r²SCAN gives an In atom (bonded to 6 O; 2.96 Å from the defect) at interstitial H (charge -1; as H on metal; nearest metals In at 1.8 Å, In at 1.9 Å, In at 3.0 Å, In at 3.5 Å and Zn at 3.6 Å) in amorphous ternary oxide containing indium and zinc in a mole ratio of 5 to 1 (remark: such values missed their lab check, which had only other elements; a learned potential made the glass; usually not the lowest form at this charge) a C_Q (e²qQ/h) of ¹¹⁵In of -232 MHz and an electric field gradient asymmetry parameter of 0.29.